DFT results

Crystal; Case; Functional; Remark; Result
a bilayer of GaSe-type GaInS2 (S-Ga-In-S from the bottom) on GaSe-type GaInS2 (S-In-Ga-S from the bottom) in AbbA BccB stacking; sites lettered from the bottom, anions in capitals; r²SCAN+rVV10; not checked against measurements; "VBM relative to the vacuum level above (at 0.14 of the way from Γ to K) -6.542 eV; fraction of the VBM state localized on layer 1 from the bottom 50 %; fraction of the VBM state localized on layer 2 from the bottom 50 %; CBM energy at the Γ point referenced to the top-surface vacuum level -4.527 eV; layer 1 character of the conduction-band minimum (bottom layer = 1) 48 %; layer 2 character of the conduction-band minimum (bottom layer = 1) 52 %"
a bilayer of ZrSSe (S-Zr-Se from the bottom) on ZrS2 in AbC BcA stacking; sites lettered from the bottom, anions in capitals, strained to a common lattice; r²SCAN+rVV10; not checked against measurements; "VBM at Γ relative to the vacuum level above -6.193 eV; fraction of the VBM state localized on layer 1 from the bottom 0.00 %; fraction of the VBM state localized on layer 2 from the bottom 100 %; M-valley conduction band edge Ec relative to the vacuum level on the upper side -5.404 eV; layer 1 character of the conduction-band minimum (bottom layer = 1) 62 %; layer 2 character of the conduction-band minimum (bottom layer = 1) 38 %"
few-layer WS2 (N = 6) with AbA BcB CaC BcB CaC AbA stacking; site order: bottom to top, uppercase = anion; r²SCAN+rVV10; not checked against measurements; "VBM at Γ relative to the vacuum level above -5.381 eV; fraction of the VBM state localized on layer 1 from the bottom 2 %; fraction of the VBM state localized on layer 2 from the bottom 12 %; fraction of the VBM state localized on layer 3 from the bottom 27 %; fraction of the VBM state localized on layer 4 from the bottom 29 %; fraction of the VBM state localized on layer 5 from the bottom 24 %"
a bilayer of SnSSe (S-Sn-Se from the bottom) on ZrSe2 in AbC BcA stacking; sites lettered from the bottom, anions in capitals, strained to a common lattice; LDA; "not checked against measurements; rough, as the gap is nearly or fully closed"; "VBM relative to the vacuum level above -5.506 eV; E_CBM w.r.t. the vacuum above the top surface -5.451 eV"
a bilayer of GaSe-type Ga2SSe (S-Ga-Ga-Se from the bottom) on GaSe-type Ga2SSe (Se-Ga-Ga-S from the bottom) in AbbA BaaB stacking; sites lettered from the bottom, anions in capitals; optB86b-vdW; not checked against measurements; "VBM relative to the vacuum level above -5.763 eV; E_CBM w.r.t. the vacuum above the top surface -3.986 eV"
AbBcBbA BcCaCcB-stacked bilayer WGe2N4 with parallel layer orientation; site order: bottom to top, uppercase = anion; HSE06 on r²SCAN+rVV10 geometries; not checked against measurements; "VBM at Γ relative to the vacuum level above -5.420 eV; fraction of the VBM state localized on layer 1 from the bottom 79 %; fraction of the VBM state localized on layer 2 from the bottom 21 %; CB edge position (K point) vs. top vacuum level -3.836 eV; layer 1 character of the conduction-band minimum (bottom layer = 1) 0.00 %; layer 2 character of the conduction-band minimum (bottom layer = 1) 100 %"
stack of 5 MoSe2 monolayers in AbA BcB CaC BcB AbA order; site order: bottom to top, uppercase = anion; rev-vdW-DF2; not checked against measurements; "VBM relative to the vacuum level above -5.147 eV; E_CBM w.r.t. the vacuum above the top surface -4.245 eV"
bilayer of BiTeCl (Te-Bi-Cl from the bottom) in AbC BcA stacking; site order: bottom to top, uppercase = anion; LDA; not checked against measurements; "VBM relative to the vacuum level above -6.905 eV; E_CBM w.r.t. the vacuum above the top surface -5.820 eV"
single-layer TiOI2 with the NbOI2-type structure; geometry optimization started from a polar phase; PBEsol with spin-orbit coupling; "not checked against measurements; rough, as the gap is nearly or fully closed"; "VBM relative to the vacuum level above (at 0.09 of the way from Γ to Y) -5.114 eV; conduction band minimum relative to the vacuum above (at 0.19 of the way from Γ to X) -5.038 eV"
parallel bilayer of CdI2-type ZnBr2 on GaSe in AbbA BcA stacking; stacking written from the bottom layer up, anion sites capitalized, lattice mismatch fully accommodated by strain; LDA; not checked against measurements; "VBM relative to the vacuum level above -5.899 eV; E_CBM w.r.t. the vacuum above the top surface -3.878 eV"
a bilayer of H-WSeTe (Se-W-Te from the bottom) on H-WSeTe (Te-W-Se from the bottom) in AbA BaB stacking; sites lettered from the bottom, anions in capitals; HSE06 on r²SCAN+rVV10 geometries; not checked against measurements; "VBM at Γ relative to the vacuum level above -4.479 eV; fraction of the VBM state localized on layer 1 from the bottom 50 %; fraction of the VBM state localized on layer 2 from the bottom 50 %; CB edge position (K point) vs. top vacuum level -3.103 eV; layer 1 character of the conduction-band minimum (bottom layer = 1) 50 %; layer 2 character of the conduction-band minimum (bottom layer = 1) 50 %"
a bilayer of boron phosphide on WSSe (Se-W-S from the bottom) in AbA Ca stacking; sites lettered from the bottom, anions in capitals, strained to a common lattice; rev-vdW-DF2; not checked against measurements; "VBM relative to the vacuum level above -5.346 eV; E_CBM w.r.t. the vacuum above the top surface -4.374 eV"